Computed values

Sr2P2O7 [C2/c]; PBEsol, at the excited state's structure; depth of the Ce³⁺ 5d level below the conduction band minimum 1.66 eV
SrYSi4N7 [P63mc]; PBEsol, at the excited state's structure; depth of the Ce³⁺ 5d level below the conduction band minimum 0.33 eV